Simulation summary

Task: estimate the r2SCAN meta-GGA result for LiB6O9F [No. 33].
Answer: number of electrons in occupied 2p states per B atom 1.1, centroid of the occupied B 2p PDOS (E_VBM = 0) -4.74 eV, number of electrons in occupied 2p states per O atom 4.9, centroid of the occupied O 2p PDOS (E_VBM = 0) -2.93 eV, number of electrons in occupied 2p states per F atom 5.6 and centroid of the occupied F 2p PDOS (E_VBM = 0) -2.79 eV

Q: What does r2SCAN meta-GGA give for La2PdPt3Sb4 [No. 115]?
A: The number of electrons in occupied 5d states per La atom is 2.1, the normalized first moment of the occupied La 5d projected density of states about EF is -2.66 eV, the number of electrons in occupied 4f states per La atom is 0.2, the normalized first moment of the occupied La 4f projected density of states about EF is -1.79 eV, the number of electrons in occupied 4d states per Pd atom is 9.4 and the normalized first moment of the occupied Pd 4d projected density of states about EF is -3.27 eV.